| formula | symmetry | method | calculated band gap [eV] |
|---|---|---|---|
| ordered Cd0.5Zn0.5S | No. 156 | r²SCAN | 1.94 |